First-principles data

Task: estimate the RPBE//rev-vdW-DF2 result for cyclo[CH2CH2CH2CH2CH2CH2CH2CH] adsorbed on Rh(111) (remark: the same calculation in rev-vdW-DF2 missed its lab check).
Answer: formation energy (against CH4(g) and H2(g)) 8.24 eV

Task: estimate the rev-vdW-DF2 result for COOH(ads) on Ru(10-15) (remark: this method missed its lab check).
Answer: formation energy (against H2O(g), CH4(g) and H2(g)) 0.77 eV

Task: estimate the RPBE//rev-vdW-DF2 result for OH adsorbed on Mo(110) precovered with 15.2 O per nm² (1.12 nm² cell) (remark: the same calculation in rev-vdW-DF2 missed its lab check on clean surfaces; the surface itself rearranges).
Answer: formation energy (against H2O(g) and H2(g)) 0.17 eV and change in adsorption energy from the clean surface (positive if weaker) 1.05 eV

Task: estimate the DD-PBE0 result for one F atom replacing one O atom in a-InGaZnO<sub>4</sub> at a reduced density of 5.24 g/cm³ (averaged over sites, E<sub>F</sub> = CBM, ½F<sub>2</sub> and ½O<sub>2</sub> references) (remark: a learned potential made the glass; not checked against measurements; some of its traps are shallow in r2SCAN, and may ionise in a larger cell).
Answer: formation energy (charge -1) -0.19 eV

Task: estimate the r2SCAN meta-GGA result for interstitial Cl in amorphous In-Ga-Zn oxide (In:Ga:Zn = 4:1:1) (at a site where it rests at charge -1 as a chloride ion, with Cl bonded to In at 2.59 Å, In at 2.72 Å, In at 2.72 Å, Fermi level at the conduction band minimum, against ½Cl2) (remark: a learned potential made the glass; not checked against measurements; one site in one model).
Answer: formation energy (charge -1) -0.63 eV

Q: What does rev-vdW-DF2 give for CH<sub>3</sub>C(C)(CH<sub>3</sub>)NH<sub>2</sub>(ads) on Ir(111) (remark: this method missed its lab check)?
A: The formation energy (against CH4(g), NH3(g) and H2(g)) is 1.88 eV.

Task: estimate the PBEsol on r2SCAN geometries result for Ru vacancy in amorphous Ru<sub>37</sub>Ta<sub>37</sub>N<sub>26</sub> (averaged over sites) (remark: not checked against measurements; a learned potential made the glass; only 2 sites gave a value; sites were chosen for an easy hop of the host's atom).
Answer: formation energy (against bulk Ru) 1.18 eV

Task: estimate the DD-PBE0 result for an interstitial N2 molecule in amorphous In-Ga-Zn oxide (In:Ga:Zn = 2:1:3) (at a site beside a void where it rests at charge 0 as an N2 molecule, with N bonded to no metal, and N bonded to no metal, Fermi level at the conduction band minimum, against N2 gas) (remark: a learned potential made the glass; not checked against measurements; without dispersion; one site in one model).
Answer: formation energy (charge 0) 0.89 eV

Q: What does r2SCAN meta-GGA give for the O-site N dopant in amorphous InGaZnO (In/Ga/Zn = 3/1/2) (O site with O–In bonds of 2.07, 2.13 and 2.15 Å before defect formation, ε<sub>F</sub> at the CBM, μ = ½E(N<sub>2</sub>) and ½E(O<sub>2</sub>)) (remark: a learned potential made the glass; not checked against measurements, and a related check on crystals missed; a single hole may be bound too weakly; one site in one model)?
A: The formation energy (charge 0) is 4.55 eV.

Task: estimate the rev-vdW-DF2 result for adsorbed CH<sub>2</sub>C on Al-terminated Al<sub>3</sub>Ta(110) (remark: this method missed its lab check).
Answer: formation energy (against CH4(g) and H2(g)) 2.52 eV

Task: estimate the HSE06 (relaxed in HSE06) result for H_O (one H on an O site) in amorphous In-Ga-Zn oxide with In:Ga:Zn = 5:1:6 (averaged over sites, E<sub>F</sub> = CBM, ½O<sub>2</sub> and ½H<sub>2</sub> references) (remark: a learned potential made the glass; not checked against measurements; some of its traps are shallow in r2SCAN, and may ionise in a larger cell).
Answer: formation energy (charge -1) 4.59 eV

Task: estimate the RPBE//rev-vdW-DF2 result for CH<sub>2</sub>C adsorbed on Si-terminated IrSi(011) (axes b < a < c) (remark: the same calculation in rev-vdW-DF2 missed its lab check).
Answer: formation energy (against CH4(g) and H2(g)) 3.06 eV